Calculated properties

Formula  Symmetry  System  Functional  E_surf [J/m²]
CaCuBi  P63mc  (10-10) surface, 15.9 Å film  DFT (r2SCAN)  0.90